First-principles data

Ca5Pm7Tl2Sn2N4 (100) (P2/m)
functional: DFT (r2SCAN)
surface energy per unit area: 1.0 J m⁻²

NaLiMgTe2 (P3m1)
functional: r2SCAN+rVV10
bulk modulus K: 27 GPa

RuIrO3 (Pm)
functional: DFT (r2SCAN)
total magnetic moment per atom: 0.0 μ_B/atom

Hf2TeO6 (C2/c)
functional: r2SCAN+rVV10
ρ: 8.59 g/cm³
decomposition energy (negative if stable): 101 meV/atom
crystal binding energy relative to isolated atoms: 6.52 eV per atom

V4SbTe3 (P63/mmc)
functional: r2SCAN+rVV10
ρ: 6.70 g/cm³
decomposition energy (negative if stable): 33 meV/atom
crystal binding energy relative to isolated atoms: 4.27 eV per atom
N(E_F): 0.39 per eV per atom

BiTiOsO6 (P1)
functional: hybrid DFT (HSE06)
enthalpy of formation: -1.6 eV per atom

GaTaO4 (I41/a)
functional: DFT (PBEsol)
G-modulus: 89.1 GPa
E-modulus: 239 GPa

ZnGa2TiO6 (R3)
functional: DFT (r2SCAN)
volume: 10 Å^3/atom

NaCrP2S6 (Fdd2)
functional: DFT (r2SCAN)
volume: 24 Å^3/atom

ZrFeSn2 (Pmma)
functional: DFT (r2SCAN)
decomposition energy (negative if stable): 24 meV/atom
N(E_F): 0.37 per eV per atom

tetragonal Nb4N3
functional: DFT (r2SCAN)
ρ: 8.25 g/cm³
crystal binding energy relative to isolated atoms: 6.86 eV per atom
N(E_F): 0.352 per eV per atom
experiment: NbN0.75 (alloy, γ, I4/mmm): density = 8.32 g/cm³ (pycnometric)

CaYAlO4 (I4mm)
functional: DFT (r2SCAN)
total magnetic moment per atom: 0.0 μ_B/atom